First-principles data

Task: estimate the r2SCAN+rVV10 result for Mg/Sn co-substituted wurtzite AlN with cation-site fractions of 4.17% Mg and 4.17% Sn (stress-free, one quasi-random Al44Mg2Sn2N48 cell).
Answer: κ_⊥ (static, perpendicular to c, fixed strain) 7.94 and clamped static relative permittivity along the c axis 9.41

Task: estimate the r2SCAN+rVV10 result for wurtzite GaN with B on 8.33% of the cation sites ((0001) film at +2% biaxial strain, one quasi-random Ga44B4N48 cell) (remark: not checked against measurements).
Answer: κ_⊥ (static, perpendicular to c, fixed strain) 10.51 and clamped static relative permittivity along the c axis 11.04

Task: estimate the DFT (LDA) result for w-AlN:Lu with Lu at 50% of cation sites (stress-free, one quasi-random Al24Lu24N48 cell).
Answer: κ_⊥ (static, perpendicular to c, fixed strain) 10.32 and clamped static relative permittivity along the c axis 14.63

Q: What does DFT-r2SCAN give for w-AlN:La with La at 16.7% of cation sites ((0001) film at -1% biaxial strain, one quasi-random Al40La8N48 cell) (remark: not checked against measurements)?
A: The κ_⊥ (static, perpendicular to c, fixed strain) is 11.07 and the clamped static relative permittivity along the c axis is 13.11.

Q: What does DFT-PBEsol give for wurtzite BeO with Zn on 50% of the cation sites (stress-free, one quasi-random Be24Zn24O48 cell) (remark: not checked against measurements)?
A: The κ_⊥ (static, perpendicular to c, fixed strain) is 8.90, the clamped static relative permittivity along the c axis is 9.74, the basal-plane high-frequency permittivity ε_∞,11, 3 ∥ c is 3.84 and the electronic dielectric constant along [0001] is 3.94.

Task: estimate the r2SCAN+rVV10 result for Mg/Ta co-substituted wurtzite GaN with cation-site fractions of 16.7% Mg and 8.33% Ta (stress-free, one quasi-random Ga36Mg8Ta4N48 cell) (remark: not checked against measurements).
Answer: κ_⊥ (static, perpendicular to c, fixed strain) 10.06 and clamped static relative permittivity along the c axis 11.29

Q: What does r2SCAN+rVV10 give for wurtzite ZnO with Hf on 4.17% of the cation sites and compensating vacancies on 4.17% of the cation sites (stress-free, one quasi-random Zn44Hf2O48 cell) (remark: not checked against measurements)?
A: The κ_⊥ (static, perpendicular to c, fixed strain) is 9.00 and the clamped static relative permittivity along the c axis is 10.80.

Q: What does DFT (LDA) give for wurtzite Al0.67Sc0.33N with Zn on 2.08% of the cation sites and O on 2.08% of the anion sites (stress-free, one quasi-random Al31Sc16ZnN47O cell)?
A: The κ_⊥ (static, perpendicular to c, fixed strain) is 9.80 and the clamped static relative permittivity along the c axis is 14.97.

Task: estimate the DFT-PBEsol result for wurtzite AlN with Zn on 12.5% of the cation sites and W on 4.17% of the cation sites (stress-free, one quasi-random Al40Zn6W2N48 cell).
Answer: κ_⊥ (static, perpendicular to c, fixed strain) 9.58 and clamped static relative permittivity along the c axis 12.03

Task: estimate the DFT (LDA) result for w-Zn₀.₆₇Mg₀.₃₃O:Be with Be at 16.7% of cation sites (stress-free, one quasi-random Zn24Mg16Be8O48 cell) (remark: not checked against measurements).
Answer: κ_⊥ (static, perpendicular to c, fixed strain) 7.61 and clamped static relative permittivity along the c axis 8.59

Task: estimate the DFT-r2SCAN result for w-Al₀.₇₅Sc₀.₂₅N:B with B at 8.33% of cation sites ((0001) film at -3% biaxial strain, one quasi-random Al32Sc12B4N48 cell) (remark: not checked against measurements).
Answer: κ_⊥ (static, perpendicular to c, fixed strain) 9.82 and clamped static relative permittivity along the c axis 11.11

Q: What does DFT (LDA) give for w-GaN:Sc with Sc at 50% of cation sites ((0001) film at +2% biaxial strain, one quasi-random Ga24Sc24N48 cell) (remark: not checked against measurements)?
A: The κ_⊥ (static, perpendicular to c, fixed strain) is 12.03 and the clamped static relative permittivity along the c axis is 21.35.

Task: estimate the DFT-PBEsol result for wurtzite AlN with O on 6.25% of the anion sites and compensating vacancies on 2.08% of the cation sites ((0001) film at +1% biaxial strain, Al47N45O3 cell) (remark: not checked against measurements).
Answer: κ_⊥ (static, perpendicular to c, fixed strain) 8.19 and clamped static relative permittivity along the c axis 10.22

Q: What does r2SCAN+rVV10 give for w-AlN:Gd with Gd at 16.7% of cation sites ((0001) film at -3% biaxial strain, one quasi-random Al40Gd8N48 cell) (remark: not checked against measurements)?
A: The κ_⊥ (static, perpendicular to c, fixed strain) is 9.20 and the clamped static relative permittivity along the c axis is 10.78.

Task: estimate the DFT-PBEsol result for w-Al₀.₆₇Sc₀.₃₃N:La with La at 16.7% of cation sites ((0001) film at -2% biaxial strain, one quasi-random Al24Sc16La8N48 cell) (remark: not checked against measurements).
Answer: κ_⊥ (static, perpendicular to c, fixed strain) 14.67 and clamped static relative permittivity along the c axis 17.50

Q: What does DFT (LDA) give for w-AlN:Lu with Lu at 16.7% of cation sites ((0001) film at +2% biaxial strain, one quasi-random Al40Lu8N48 cell) (remark: not checked against measurements)?
A: The κ_⊥ (static, perpendicular to c, fixed strain) is 9.23 and the clamped static relative permittivity along the c axis is 12.09.

Task: estimate the DFT-PBEsol result for wurtzite GaN with Be on 12.5% of the cation sites and Hf on 12.5% of the cation sites (stress-free, one quasi-random Ga36Be6Hf6N48 cell) (remark: not checked against measurements).
Answer: κ_⊥ (static, perpendicular to c, fixed strain) 11.10 and clamped static relative permittivity along the c axis 14.45

Q: What does DFT-PBEsol give for w-GaN:Lu with Lu at 8.33% of cation sites ((0001) film at -3% biaxial strain, one quasi-random Ga44Lu4N48 cell) (remark: not checked against measurements)?
A: The κ_⊥ (static, perpendicular to c, fixed strain) is 9.76 and the clamped static relative permittivity along the c axis is 11.17.

Task: estimate the DFT (LDA) result for wurtzite AlN with La on 8.33% of the cation sites ((0001) film at 0% biaxial strain, one quasi-random Al44La4N48 cell) (remark: not checked against measurements).
Answer: κ_⊥ (static, perpendicular to c, fixed strain) 9.85 and clamped static relative permittivity along the c axis 11.85

Task: estimate the DFT-PBEsol result for w-AlN:Sc with Sc at 8.33% of cation sites ((0001) film at 0% biaxial strain, one quasi-random Al44Sc4N48 cell) (remark: not checked against measurements).
Answer: κ_⊥ (static, perpendicular to c, fixed strain) 8.70 and clamped static relative permittivity along the c axis 10.67

Q: What does DFT-PBEsol give for wurtzite-structure Zn₀.₆₇Mg₀.₃₃O with 4.17% cation-site occupancy by tin and 4.17% charge-compensating metal-site vacancies (stress-free, one quasi-random Zn28Mg16Sn2O48 cell) (remark: not checked against measurements)?
A: The κ_⊥ (static, perpendicular to c, fixed strain) is 8.00 and the clamped static relative permittivity along the c axis is 11.55.

Q: What does DFT-PBEsol give for w-Al₀.₈₃Sc₀.₁₇N:Gd with Gd at 4.17% of cation sites (stress-free, one quasi-random Al38Sc8Gd2N48 cell)?
A: The κ_⊥ (static, perpendicular to c, fixed strain) is 9.58 and the clamped static relative permittivity along the c axis is 12.04.

Q: What does r2SCAN+rVV10 give for wurtzite-structure Al₀.₇₅Sc₀.₂₅N with 6.25% cation-site occupancy by zirconium and 2.08% charge-compensating metal-site vacancies ((0001) film at +3% biaxial strain, one quasi-random Al32Sc12Zr3N48 cell) (remark: not checked against measurements; linear only in small fields)?
A: The κ_⊥ (static, perpendicular to c, fixed strain) is 10.23 and the clamped static relative permittivity along the c axis is 28.78.

Task: estimate the DFT-PBEsol result for w-GaN:B with B at 16.7% of cation sites ((0001) film at -1% biaxial strain, one quasi-random Ga40B8N48 cell) (remark: not checked against measurements).
Answer: κ_⊥ (static, perpendicular to c, fixed strain) 9.99 and clamped static relative permittivity along the c axis 12.27